First-principles data

When ZnO (P63mc) is measured, the defect level above the valence band is 200 meV (for Ag, acceptor, on Zn site) and the defect level below the conduction band is 0.23 eV (for Ag, acceptor, on Zn site).
Task: estimate the DD-RSH-CAM result for a silver substitutional on zinc in wurtzite zinc oxide (space group P6<sub>3</sub>mc, #186).
Answer: (+1/0) thermodynamic transition level above the valence band edge 1.26 eV, (+1/0) thermodynamic transition level below the conduction band edge 2.67 eV, (0/-1) thermodynamic transition level above the valence band edge 2.04 eV and (0/-1) thermodynamic transition level below the conduction band edge 1.88 eV

Q: What does r2SCAN+rVV10 with HSE06 band edges give for F on S's site in 2H-MoS2 (space group P63/mmc) (in the growth that favours it most) (remark: The perfect crystal gains by a distortion that a defect or a carrier set off in another calculation, so it is probably unstable at 0 K, and these numbers are for the undistorted form)?
A: The formation energy for E<sub>F</sub> in the middle of the band gap is 1.37 eV.

Task: estimate the r2SCAN meta-GGA result for a neutral boron vacancy defect in Co<sub>5</sub>B<sub>2</sub>P (space group I4/mcm, #140) (B-rich limit).
Answer: defect formation energy 0.82 eV

Q: What does r2SCAN with HSE06 band edges give for an antimony vacancy defect in Li<sub>3</sub>Zn<sub>2</sub>SbO<sub>6</sub> (space group C2/m, #12)?
A: The (-4/-5) thermodynamic transition level above the valence band edge is 2.73 eV and the (-4/-5) thermodynamic transition level below the conduction band edge is 1.81 eV.

Task: estimate the r2SCAN meta-GGA result for the (110) surface of SrNiGe2 (space group Cmcm) (ending in Sr over Ge).
Answer: Δz of surface Sr (positive away from the slab center) -0.10 angstrom

Task: estimate the r2SCAN+rVV10 result for a (1-12)-oriented surface of Ge<sub>8</sub>Se<sub>7</sub>S (space group P-1, #2) (terminated by 4 Se, with Se<sub>3</sub>S beneath, from the bulk band edges).
Answer: electron affinity 4.23 eV

Q: What does r2SCAN meta-GGA give for a (011)-oriented surface of La<sub>5</sub>V<sub>3</sub>O<sub>7</sub>Se<sub>6</sub> (space group Pmmn, #59) (OSe-terminated, with La beneath)?
A: The E<sub>vac</sub> − E<sub>F</sub> is 3.96 eV.

Q: What does r2SCAN with HSE06 band edges give for a nitrogen vacancy defect in β-lithium boron nitride (Wyck. 4e, frac. coords 0.49 0.2 0.13, defect's lowest-energy growth limit) (remark: further charges may be stable)?
A: The formation energy for E<sub>F</sub> in the middle of the band gap is 0.72 eV.

Task: estimate the r2SCAN with HSE06 band edges result for Li on Si's site in LiSi2N3 (space group Cmc21) (in the growth that favours it most).
Answer: formation energy for E<sub>F</sub> in the middle of the band gap 2.55 eV

Q: What does r2SCAN with HSE06 band edges give for F on O's site in NaHf2(AsO4)3 (space group R-3c) (site 36f at 0.02 0.18 0.92, in the growth that favours it most) (remark: further charges may be stable)?
A: The defect formation energy of the +1 charge state for E<sub>F</sub> at the valence band edge is -1.75 eV and the defect formation energy of the -1 charge state for E<sub>F</sub> at the valence band edge is 4.37 eV.

Q: What does r2SCAN meta-GGA give for the (10-10) surface of SrAl2Ge2 (space group P-3m1) (ending in half a plane of Sr over AlGe)?
A: The E<sub>vac</sub> − E<sub>F</sub> is 2.43 eV.

Q: What does r2SCAN+rVV10 give for a (011)-oriented surface of tin selenohypodiphosphate (Sn<sub>2</sub>P<sub>2</sub>Se<sub>6</sub>) (space group P2<sub>1</sub>/c, #14) (Se-terminated, with Sn beneath)?
A: The Δz of surface Se (positive away from the slab center) is -0.01 angstrom.

Task: estimate the r2SCAN+rVV10 result for a neutral magnesium vacancy defect in MgCd<sub>3</sub>Te<sub>4</sub> (space group P-43m, #215) (Mg-rich limit).
Answer: defect formation energy without geometry optimisation 4.28 eV

Q: What does r2SCAN meta-GGA give for a (001)-oriented surface of Ag<sub>2</sub>PdO<sub>2</sub> (space group Immm, #71) (AgO-terminated, with Pd beneath)?
A: The surface energy per unit area is 0.46 J/m².

Q: What does PBE0 give for a defect pair of a zirconium substitutional on aluminum and a silicon substitutional on aluminum in corundum (alumina)?
A: The complex binding energy (positive if bound) for (Si<sub>Al</sub>-Zr<sub>Al</sub>)<sup>••</sup> formed from Si<sub>Al</sub><sup>•</sup> + Zr<sub>Al</sub><sup>•</sup> is -0.35 eV, the complex binding energy (positive if bound) for (Si<sub>Al</sub>-Zr<sub>Al</sub>)<sup>×</sup> formed from Si<sub>Al</sub><sup>•</sup> + Zr<sub>Al</sub>′ is 2.37 eV and the complex binding energy (positive if bound) for (Si<sub>Al</sub>-Zr<sub>Al</sub>)′′ formed from Si<sub>Al</sub>′ + Zr<sub>Al</sub>′ is 1.70 eV.

Task: estimate the r2SCAN with HSE06 band edges result for a magnesium substitutional on yttrium in Y<sub>3</sub>BiO<sub>7</sub> (space group P-1, #2) (Wyckoff 2i, x = 0.46, y = 0.99, z = 0.25, at equilibrium with the decomposition phases).
Answer: defect formation energy of the +1 charge state for E<sub>F</sub> at the valence band edge 1.16 eV, defect formation energy of the 0 charge state for E<sub>F</sub> at the valence band edge 1.86 eV and defect formation energy of the -1 charge state for E<sub>F</sub> at the valence band edge 2.88 eV

Task: estimate the r2SCAN with HSE06 band edges result for a potassium substitutional on barium in barium trimolybdate (BaMo<sub>3</sub>O<sub>10</sub>) (space group P2<sub>1</sub>/c, #14) (at the chemical potential limit most favorable to the defect) (remark: further charges may be stable).
Answer: defect formation energy of the +3 charge state for E<sub>F</sub> at the valence band edge -2.68 eV, defect formation energy of the +1 charge state for E<sub>F</sub> at the valence band edge 0.29 eV and defect formation energy of the -1 charge state for E<sub>F</sub> at the valence band edge 2.80 eV

Task: estimate the HSE06 hybrid DFT result for a (10-11)-oriented surface of Ba<sub>2</sub>LaFe<sub>3</sub>O<sub>9</sub> (space group P-3m1, #164) (FeO<sub>2</sub>-terminated, with LaO, FeO<sub>2</sub> and BaO beneath, from the bulk band edges).
Answer: valence band maximum below the vacuum level 5.41 eV

Task: estimate the r2SCAN meta-GGA result for a (100)-oriented surface of KNaNdNbO<sub>5</sub> (space group P4/nmm, #129) (terminated by 2 O, with KNaNdNbO beneath, from the bulk band edges) (remark: 4f levels left out).
Answer: valence band maximum below the vacuum level 4.30 eV

Task: estimate the r2SCAN+rVV10 result for C<sub>8</sub>H<sub>4</sub>O<sub>4</sub>Zn (space group P2<sub>1</sub>/c, #14).
Answer: single-layer thickness (outermost atoms, center to center) 10.06 angstrom, interlayer spacing in the crystal 9.81 angstrom and shortest interlayer contact 2.30 angstrom

Q: What does r2SCAN meta-GGA give for a (001)-oriented surface of Ni<sub>3</sub>VTe<sub>2</sub>Se<sub>2</sub> (space group Cmm2, #35) (terminated by half a layer of Ni, with 2 Te beneath)?
A: The E<sub>vac</sub> − E<sub>F</sub> is 4.42 eV.

Task: estimate the r2SCAN with HSE06 band edges result for a hydrogen interstitial defect in vanadium pentoxide (V<sub>2</sub>O<sub>5</sub>) (space group Cc, #9) (remark: further charges may be stable).
Answer: (+1/0) thermodynamic transition level above the valence band edge 2.60 eV and (+1/0) thermodynamic transition level below the conduction band edge 0.37 eV

Q: What does HSE06 hybrid DFT give for a (001)-oriented surface of inverse trirutile Cr<sub>2</sub>WO<sub>6</sub> (space group P4<sub>2</sub>/mnm, #136) (CrO<sub>2</sub>-terminated, with WO<sub>2</sub> beneath, from the bulk band edges)?
A: The valence band maximum below the vacuum level is 5.39 eV.

Q: What does r2SCAN with HSE06 band edges give for a cobalt substitutional on magnesium in CuMg<sub>2</sub>GaS<sub>4</sub> (space group I-42m, #121) (remark: further charges may be stable)?
A: The FWHM at 300 K of the luminescence from hole capture by a centre of charge -1 is 0.28 eV.